First-principles data

## Au2Pt6LuNaB2 [P6/mmm, #191], (10-12) surface plane
r2SCAN results
E_surf: 1.43 J m-2

## samarium ruthenium germanide Sm3Ru4Ge13 [Pm-3n, #223], (210) surface plane
r2SCAN results
E_surf: 1.14 J m-2

## ordered TiRu2Sn0.5Ge0.5 [I41/amd, #141], (101) surface plane
r²SCAN+rVV10 results
E_surf: 2.85 J m-2

## In2SiSe4 [I222, #23], (031) surface plane
r²SCAN+rVV10 results
E_surf: 0.25 J m-2

## lithium strontium bismuth telluride LiSr4BiTe3 [P-3m1, #164], (10-15) surface plane, same orientation, cut at a different position
r²SCAN+rVV10 results
remark: may be polar
E_surf: 0.62 J m-2

## WCs3AsSe3 [Pnma, #62], (110) surface plane
r2SCAN results
remark: perhaps lowered by a distortion
E_surf: 0.18 J m-2

## SnHgAg2TeS3 [Cm, #8], (001) surface plane
r²SCAN+rVV10 results
E_surf: 0.37 J m-2

## hafnium tin oxide HfSn4O10 [Cmmm, #65], (010) surface plane
r2SCAN results
E_surf: 1.35 J m-2